Relaxed structures from a DFT study of an N vacancy near the interface of pseudomorphic Al0.5Ga0.5N on GaN(0001)

They can include metastable forms and reference structures, such as a clean host or a free molecule. Learned potentials proposed many of the starting structures, and made any amorphous part.

A periodic cell (Al80Ga240N319, charge +1), relaxed in HSE06:
639
Lattice="12.7344 11.0283 0 -12.7344 11.0283 0 0 0 25.6158" pbc="T T T"
N 0.001 1.839 0.723
N -4.777 4.595 0.68
N -1.588 4.596 0.725
N 1.587 4.595 0.687
N 4.776 4.596 0.736
N -0.001 7.349 0.681
N 6.362 7.348 0.681
N -6.37 7.353 0.68
N -3.181 7.353 0.725
N 3.185 7.354 0.724
N -11.141 10.113 0.725
N -7.963 10.111 0.681
N -4.774 10.11 0.724
N -1.594 10.107 0.68
N 1.593 10.111 0.724
N 4.773 10.108 0.68
N 7.959 10.11 0.725
N 11.139 10.108 0.68
N -9.554 12.863 0.687
N -6.366 12.867 0.724
N -3.186 12.865 0.68
N 0.001 12.868 0.725
N 3.181 12.866 0.68
N 6.368 12.868 0.725
N 9.547 12.865 0.68
N -4.782 15.622 0.681
N -1.592 15.625 0.725
N 1.589 15.623 0.68
N 4.777 15.626 0.725
N -3.184 18.381 0.725
N -0.003 18.381 0.68
N 3.185 18.383 0.725
Ga 3.177 3.673 1.211
Ga -3.192 3.673 1.331
Ga -0.006 3.672 1.341
Ga -4.782 6.431 1.332
Ga -1.589 6.437 1.344
Ga 1.587 6.443 1.328
Ga 4.778 6.448 1.342
Ga -9.547 9.191 1.344
Ga -6.371 9.186 1.331
Ga -3.178 9.193 1.345
Ga -0.005 9.19 1.331
Ga 3.188 9.2 1.344
Ga 6.361 9.19 1.331
Ga 9.554 9.193 1.345
Ga -11.15 11.945 1.341
Ga -7.954 11.939 1.328
Ga -4.766 11.948 1.343
Ga -1.595 11.945 1.331
Ga 4.769 11.947 1.332
Ga 11.131 11.942 1.329
Ga 1.596 11.953 1.345
Ga 7.961 11.95 1.345
Ga -6.354 14.701 1.342
Ga -3.187 14.701 1.331
Ga 0.005 14.708 1.346
Ga 3.178 14.703 1.332
Ga 6.371 14.708 1.345
Ga -4.78 17.46 1.331
Ga -1.587 17.465 1.345
Ga 1.586 17.458 1.332
Ga 4.779 17.464 1.345
Ga -0.008 20.215 1.331
N -3.178 3.675 3.293
N 0.026 3.674 3.298
N -4.777 6.435 3.293
N -1.586 6.432 3.3
N 1.604 6.412 3.29
N 4.762 6.415 3.3
N -9.55 9.198 3.3
N -6.374 9.198 3.293
N -3.182 9.191 3.301
N 0.002 9.181 3.293
N 3.185 9.187 3.3
N 6.36 9.182 3.293
N 9.551 9.191 3.301
N -1.594 11.944 3.293
N 1.593 11.947 3.301
N 4.773 11.945 3.293
N 7.96 11.947 3.301
N 11.143 11.949 3.292
N -11.132 11.972 3.298
N -7.971 11.97 3.29
N -4.777 11.951 3.3
N -6.389 14.703 3.3
N -3.194 14.703 3.293
N -0.001 14.706 3.302
N 3.181 14.705 3.294
N 6.371 14.706 3.302
N -4.783 17.458 3.293
N -1.592 17.465 3.301
N 1.589 17.463 3.293
N 4.777 17.466 3.301
N 0.001 20.226 3.293
Ga -0.008 1.835 3.935
Ga -4.774 4.597 3.933
Ga -1.593 4.598 3.932
Ga 1.591 4.596 3.943
Ga 4.781 4.599 3.944
Ga -6.368 7.355 3.933
Ga -3.186 7.352 3.93
Ga -0.002 7.35 3.936
Ga 3.182 7.358 3.936
Ga 6.37 7.351 3.936
Ga -11.141 10.108 3.932
Ga -7.962 10.11 3.936
Ga -4.775 10.109 3.93
Ga -1.59 10.108 3.933
Ga 1.591 10.111 3.931
Ga 4.775 10.112 3.934
Ga 7.956 10.107 3.93
Ga 11.141 10.11 3.934
Ga -9.55 12.866 3.943
Ga -6.363 12.863 3.936
Ga -3.181 12.866 3.934
Ga -0.001 12.867 3.93
Ga 3.184 12.868 3.933
Ga 6.365 12.867 3.93
Ga 9.549 12.866 3.934
Ga -4.775 15.627 3.936
Ga -1.595 15.624 3.93
Ga 1.591 15.625 3.933
Ga 4.774 15.624 3.929
Ga -3.185 18.381 3.93
Ga 0.001 18.383 3.933
Ga 3.182 18.38 3.93
N -0.001 1.838 5.887
N -4.774 4.596 5.889
N -1.588 4.594 5.886
N 1.602 4.589 5.882
N 4.765 4.59 5.882
N 0.003 7.348 5.888
N 6.363 7.348 5.889
N -6.368 7.355 5.889
N -3.182 7.351 5.888
N 3.182 7.352 5.888
N -11.143 10.115 5.886
N -7.961 10.115 5.888
N -4.776 10.11 5.888
N -1.591 10.108 5.889
N 1.591 10.108 5.888
N 4.774 10.109 5.89
N 7.956 10.108 5.888
N 11.141 10.11 5.89
N -9.551 12.879 5.882
N -6.368 12.866 5.888
N -3.184 12.866 5.89
N -0.002 12.866 5.888
N 3.183 12.867 5.89
N 6.366 12.866 5.888
N 9.55 12.866 5.889
N -4.781 15.622 5.889
N -1.595 15.624 5.888
N 1.591 15.625 5.89
N 4.775 15.625 5.888
N -3.187 18.38 5.888
N -0.001 18.383 5.889
N 3.182 18.384 5.888
Ga -3.185 3.676 6.525
Ga -0.006 3.671 6.528
Ga 3.183 3.676 6.544
Ga -4.776 6.434 6.524
Ga -1.593 6.433 6.527
Ga 1.593 6.439 6.528
Ga 4.772 6.44 6.529
Ga -9.552 9.19 6.527
Ga -6.366 9.191 6.525
Ga -3.184 9.189 6.525
Ga 0 9.191 6.525
Ga 3.182 9.195 6.527
Ga 6.366 9.192 6.525
Ga 9.548 9.19 6.525
Ga -11.15 11.946 6.528
Ga -7.953 11.946 6.528
Ga -4.772 11.945 6.527
Ga -1.59 11.947 6.525
Ga 1.591 11.949 6.524
Ga 4.775 11.949 6.525
Ga 7.956 11.947 6.524
Ga 11.137 11.945 6.527
Ga -6.363 14.699 6.529
Ga -3.183 14.704 6.525
Ga -0.001 14.705 6.524
Ga 3.183 14.706 6.524
Ga 6.366 14.705 6.524
Ga -4.776 17.462 6.527
Ga -1.593 17.462 6.524
Ga 1.591 17.462 6.524
Ga 4.774 17.462 6.524
Ga -0.002 20.219 6.525
N -3.183 3.677 8.48
N 0.002 3.677 8.481
N 3.183 3.676 8.486
N -4.776 6.434 8.48
N -1.592 6.432 8.482
N 1.592 6.43 8.479
N 4.773 6.43 8.481
N -9.552 9.192 8.482
N -6.369 9.192 8.48
N -3.185 9.19 8.483
N 0 9.189 8.48
N 3.182 9.188 8.483
N 6.366 9.189 8.48
N 9.549 9.19 8.483
N -11.142 11.95 8.481
N -4.778 11.948 8.483
N -1.593 11.947 8.48
N 1.59 11.947 8.483
N 4.775 11.947 8.481
N 7.958 11.947 8.483
N 11.143 11.948 8.481
N -7.962 11.95 8.479
N -6.371 14.705 8.481
N -3.186 14.705 8.48
N -0.002 14.705 8.482
N 3.183 14.705 8.48
N 6.366 14.705 8.482
N -4.777 17.461 8.481
N -1.594 17.462 8.482
N 1.591 17.463 8.48
N 4.774 17.462 8.482
N 0 20.221 8.48
Ga -0.003 1.837 9.121
Ga -4.776 4.596 9.116
Ga -1.595 4.595 9.12
Ga 1.59 4.597 9.124
Ga 4.775 4.595 9.127
Ga -6.368 7.353 9.116
Ga -3.187 7.352 9.119
Ga -0.001 7.353 9.118
Ga 3.181 7.352 9.121
Ga 6.368 7.353 9.118
Ga -11.145 10.108 9.12
Ga -7.959 10.109 9.117
Ga -4.777 10.108 9.12
Ga -1.592 10.11 9.116
Ga 1.589 10.109 9.12
Ga 4.775 10.111 9.117
Ga 7.957 10.109 9.119
Ga 11.142 10.11 9.117
Ga -9.551 12.865 9.124
Ga -6.369 12.865 9.121
Ga -3.183 12.867 9.117
Ga -0.002 12.866 9.118
Ga 3.183 12.867 9.116
Ga 6.365 12.866 9.118
Ga 9.55 12.867 9.117
Ga -4.774 15.624 9.118
Ga -1.594 15.623 9.118
Ga 1.592 15.624 9.115
Ga 4.773 15.623 9.118
Ga -3.185 18.38 9.119
Ga 0 18.381 9.116
Ga 3.181 18.379 9.119
N -0.003 1.837 11.078
N -4.774 4.596 11.071
N -1.594 4.593 11.077
N 1.593 4.596 11.075
N 4.771 4.593 11.08
N 3.18 7.35 11.078
N -6.366 7.354 11.072
N -3.187 7.351 11.077
N 0.002 7.353 11.072
N 6.367 7.353 11.072
N -11.146 10.109 11.077
N -7.958 10.112 11.072
N -4.779 10.108 11.078
N -1.591 10.11 11.072
N 1.588 10.107 11.078
N 4.776 10.11 11.072
N 7.955 10.107 11.077
N 11.143 10.111 11.072
N -9.55 12.868 11.075
N -6.372 12.865 11.078
N -3.183 12.868 11.072
N -0.004 12.865 11.077
N 3.184 12.867 11.072
N 6.364 12.865 11.077
N 9.552 12.868 11.072
N -4.776 15.624 11.072
N -1.596 15.622 11.077
N 1.592 15.625 11.071
N 4.772 15.622 11.077
N -3.188 18.379 11.078
N 0 18.382 11.072
N 3.18 18.38 11.077
Ga -3.188 3.675 11.717
Ga 0 3.677 11.709
Ga 3.18 3.675 11.722
Ga -4.779 6.432 11.716
Ga -1.591 6.434 11.707
Ga 1.588 6.433 11.72
Ga 4.776 6.435 11.709
Ga -9.55 9.191 11.707
Ga -6.371 9.189 11.717
Ga -3.183 9.191 11.706
Ga -0.004 9.189 11.717
Ga 3.184 9.192 11.707
Ga 6.363 9.189 11.717
Ga 9.551 9.191 11.706
Ga -11.143 11.948 11.709
Ga -7.962 11.945 11.72
Ga -4.774 11.948 11.707
Ga -1.595 11.946 11.717
Ga 1.592 11.949 11.706
Ga 4.772 11.946 11.716
Ga 7.959 11.948 11.706
Ga 11.138 11.946 11.718
Ga -6.366 14.705 11.709
Ga -3.187 14.703 11.717
Ga 0.001 14.706 11.705
Ga 3.18 14.703 11.716
Ga 6.367 14.706 11.705
Ga -4.779 17.46 11.718
Ga -1.591 17.463 11.706
Ga 1.588 17.46 11.716
Ga 4.776 17.463 11.705
Ga -0.004 20.217 11.717
N -3.214 3.659 13.684
N 0.03 3.694 13.662
N 3.152 3.659 13.686
N -4.807 6.416 13.683
N 1.561 6.416 13.685
N -1.562 6.451 13.66
N 4.805 6.451 13.662
N -9.521 9.209 13.66
N -6.399 9.173 13.684
N -3.154 9.208 13.66
N -0.031 9.172 13.684
N 3.213 9.207 13.66
N 6.336 9.172 13.684
N 9.58 9.208 13.66
N -7.99 11.93 13.685
N -1.623 11.93 13.683
N 4.744 11.93 13.683
N 11.112 11.93 13.684
N -11.113 11.966 13.662
N -4.746 11.966 13.66
N 1.621 11.965 13.659
N 7.989 11.965 13.66
N -6.338 14.722 13.662
N -3.215 14.687 13.684
N 0.029 14.722 13.659
N 3.152 14.687 13.683
N 6.397 14.722 13.659
N -4.807 17.444 13.684
N 1.56 17.445 13.683
N -1.562 17.48 13.66
N 4.805 17.48 13.659
N -0.031 20.202 13.684
Ga 0.001 1.839 14.281
Al -4.778 4.595 14.265
Ga -1.591 4.597 14.28
Al 1.589 4.595 14.269
Ga 4.777 4.597 14.282
Al -6.37 7.352 14.265
Ga -3.183 7.354 14.279
Al -0.003 7.352 14.267
Ga 3.185 7.354 14.281
Al 6.365 7.352 14.267
Ga -11.141 10.111 14.28
Al -7.961 10.108 14.267
Ga -4.774 10.111 14.279
Al -1.594 10.109 14.266
Ga 1.593 10.111 14.279
Al 4.773 10.109 14.266
Ga 7.96 10.111 14.279
Al 11.14 10.109 14.266
Al -9.553 12.866 14.268
Ga -6.365 12.868 14.281
Al -3.186 12.866 14.266
Ga 0.001 12.868 14.278
Al 3.181 12.866 14.265
Ga 6.368 12.868 14.278
Al 9.548 12.866 14.266
Al -4.777 15.623 14.267
Ga -1.59 15.625 14.279
Al 1.59 15.623 14.265
Ga 4.777 15.625 14.278
Ga -3.182 18.382 14.279
Al -0.002 18.38 14.265
Ga 3.185 18.382 14.279
N 0.028 1.855 16.239
N -4.809 4.577 16.162
N -1.564 4.612 16.239
N 1.559 4.577 16.165
N 4.803 4.612 16.24
N -6.401 7.334 16.162
N -0.033 7.333 16.163
N 6.333 7.333 16.163
N -3.156 7.369 16.238
N 3.211 7.369 16.239
N -11.115 10.127 16.239
N -7.993 10.091 16.163
N -4.748 10.126 16.238
N -1.625 10.091 16.162
N 1.62 10.126 16.238
N 4.742 10.091 16.162
N 7.987 10.126 16.237
N 11.109 10.091 16.162
N -9.584 12.848 16.165
N -3.217 12.848 16.163
N 3.15 12.848 16.162
N 9.518 12.848 16.162
N -6.34 12.883 16.239
N 0.028 12.883 16.237
N 6.395 12.883 16.237
N -4.809 15.605 16.163
N -1.564 15.64 16.237
N 1.558 15.605 16.161
N 4.803 15.64 16.237
N -3.156 18.397 16.238
N -0.034 18.362 16.162
N 3.211 18.398 16.237
Ga -3.194 3.671 16.805
Al 0.004 3.679 16.803
Ga 3.173 3.671 16.808
Ga -4.786 6.428 16.805
Al -1.588 6.437 16.802
Ga 1.581 6.428 16.807
Al 4.78 6.437 16.803
Al -9.547 9.193 16.802
Ga -6.377 9.185 16.805
Al -3.179 9.194 16.801
Ga -0.01 9.186 16.805
Al 3.188 9.194 16.802
Ga 6.357 9.186 16.806
Al 9.555 9.194 16.801
Ga -7.969 11.942 16.807
Ga -1.602 11.942 16.805
Ga 4.765 11.943 16.805
Ga 11.132 11.942 16.806
Al -11.138 11.95 16.803
Al -4.771 11.95 16.802
Al 1.596 11.951 16.801
Al 7.963 11.951 16.801
Al -6.363 14.708 16.803
Ga -3.193 14.699 16.806
Al 0.004 14.708 16.801
Ga 3.174 14.7 16.805
Al 6.371 14.708 16.8
Ga -4.785 17.457 16.806
Al -1.587 17.465 16.801
Ga 1.582 17.456 16.805
Al 4.78 17.465 16.801
Ga -0.01 20.213 16.805
N 0.034 3.696 18.699
N -1.559 6.453 18.697
N 4.809 6.453 18.699
N -9.518 9.21 18.697
N -3.15 9.21 18.697
N 3.217 9.21 18.697
N 9.584 9.21 18.697
N -11.109 11.967 18.699
N -4.742 11.967 18.698
N 1.625 11.967 18.696
N 7.992 11.967 18.696
N -6.334 14.725 18.7
N 0.033 14.725 18.696
N 6.4 14.724 18.696
N -1.559 17.481 18.696
N 4.809 17.482 18.696
N -3.216 3.658 18.766
N 3.151 3.658 18.77
N -4.808 6.415 18.765
N 1.559 6.415 18.769
N -6.4 9.172 18.766
N -0.033 9.172 18.766
N 6.335 9.172 18.766
N -7.992 11.93 18.769
N -1.624 11.929 18.765
N 4.743 11.929 18.765
N 11.11 11.929 18.767
N -3.216 14.687 18.766
N 3.151 14.687 18.765
N -4.808 17.443 18.767
N 1.559 17.444 18.765
N -0.032 20.201 18.766
Ga 0.006 1.843 19.333
Al -4.783 4.592 19.332
Ga -1.586 4.601 19.333
Al 1.585 4.592 19.334
Ga 4.783 4.601 19.334
Al -6.374 7.349 19.333
Ga -3.177 7.357 19.333
Al -0.007 7.35 19.333
Ga 3.191 7.358 19.333
Al 6.361 7.35 19.333
Ga -11.135 10.113 19.333
Al -7.965 10.105 19.333
Ga -4.768 10.114 19.333
Al -1.598 10.107 19.333
Ga 1.599 10.115 19.333
Al 4.769 10.107 19.333
Ga 7.966 10.115 19.333
Al 11.136 10.106 19.333
Al -9.557 12.863 19.334
Ga -6.359 12.871 19.333
Al -3.189 12.863 19.333
Ga 0.008 12.872 19.333
Al 3.177 12.864 19.332
Ga 6.374 12.872 19.333
Al 9.544 12.863 19.332
Al -4.781 15.621 19.333
Ga -1.584 15.628 19.333
Al 1.585 15.62 19.332
Ga 4.782 15.628 19.333
Ga -3.176 18.386 19.333
Al -0.006 18.377 19.332
Ga 3.191 18.385 19.333
N -4.811 4.575 21.227
N 1.556 4.575 21.232
N -6.403 7.332 21.227
N -0.036 7.332 21.228
N 6.331 7.332 21.228
N -7.995 10.089 21.228
N -1.627 10.09 21.227
N 4.74 10.09 21.227
N 11.107 10.089 21.227
N -9.587 12.847 21.232
N -3.219 12.847 21.227
N 3.148 12.847 21.226
N 9.515 12.847 21.227
N -4.811 15.604 21.228
N 1.556 15.604 21.226
N -0.036 18.361 21.227
N 0.029 1.856 21.299
N -1.562 4.613 21.297
N 4.804 4.613 21.303
N -3.154 7.37 21.297
N 3.213 7.37 21.299
N -11.113 10.127 21.297
N -4.746 10.127 21.297
N 1.621 10.128 21.296
N 7.988 10.127 21.296
N -6.337 12.884 21.299
N 0.03 12.885 21.296
N 6.397 12.885 21.296
N -1.562 15.641 21.296
N 4.805 15.641 21.296
N -3.154 18.398 21.297
N 3.213 18.398 21.296
Ga -3.196 3.671 21.861
Al 0.001 3.679 21.862
Ga 3.173 3.671 21.859
Ga -4.787 6.428 21.862
Al -1.589 6.437 21.863
Ga 1.58 6.431 21.859
Al 4.78 6.439 21.862
Al -9.547 9.192 21.863
Ga -6.377 9.184 21.861
Al -3.179 9.193 21.863
Ga -0.011 9.187 21.861
Al 3.188 9.196 21.863
Ga 6.357 9.187 21.861
Al 9.555 9.193 21.863
Al -11.14 11.948 21.862
Ga -7.968 11.939 21.859
Al -4.769 11.95 21.863
Ga -1.601 11.942 21.862
Ga 4.764 11.943 21.862
Ga 11.129 11.941 21.86
Al 1.596 11.952 21.863
Al 7.962 11.951 21.863
Al -6.36 14.707 21.862
Ga -3.193 14.699 21.862
Al 0.005 14.708 21.863
Ga 3.173 14.699 21.862
Al 6.371 14.708 21.863
Ga -4.785 17.457 21.861
Al -1.587 17.465 21.863
Ga 1.581 17.455 21.862
Al 4.78 17.464 21.864
Ga -0.012 20.212 21.861
N -3.218 3.657 23.823
N 0.033 3.697 23.762
N 3.149 3.657 23.835
N -4.81 6.414 23.823
N 1.557 6.415 23.825
N -1.557 6.454 23.761
N 4.81 6.454 23.763
N -9.516 9.211 23.761
N -6.401 9.171 23.823
N -3.149 9.211 23.76
N -0.034 9.171 23.823
N 3.218 9.212 23.76
N 6.332 9.171 23.823
N 9.585 9.211 23.76
N -7.993 11.928 23.825
N -1.626 11.928 23.822
N 4.741 11.929 23.822
N 11.107 11.928 23.823
N -11.109 11.967 23.762
N -4.74 11.968 23.761
N 1.626 11.968 23.76
N 7.993 11.968 23.76
N -6.332 14.725 23.763
N -3.218 14.685 23.823
N 0.034 14.725 23.76
N 3.149 14.686 23.822
N 6.402 14.725 23.76
N -4.81 17.442 23.824
N 1.557 17.443 23.823
N -1.558 17.482 23.761
N 4.81 17.482 23.76
N -0.035 20.199 23.823
Ga 0 1.839 24.381
Al -4.781 4.594 24.395
Ga -1.592 4.6 24.384
Al 1.58 4.598 24.379
Ga 4.787 4.603 24.368
Al -6.372 7.349 24.395
Ga -3.181 7.356 24.386
Al -0.007 7.353 24.394
Ga 3.187 7.361 24.383
Al 6.366 7.354 24.394
Ga -11.139 10.108 24.384
Al -7.962 10.104 24.394
Ga -4.77 10.111 24.386
Al -1.596 10.109 24.395
Ga 1.596 10.116 24.386
Al 4.772 10.11 24.395
Ga 7.963 10.114 24.386
Al 11.137 10.106 24.395
Al -9.555 12.856 24.379
Ga -6.359 12.867 24.383
Al -3.186 12.864 24.395
Ga 0.005 12.871 24.387
Al 3.179 12.866 24.395
Ga 6.371 12.871 24.387
Al 9.544 12.864 24.395
Al -4.775 15.623 24.394
Ga -1.586 15.627 24.387
Al 1.588 15.622 24.396
Ga 4.78 15.627 24.387
Ga -3.178 18.384 24.386
Al -0.004 18.378 24.395
Ga 3.188 18.382 24.386
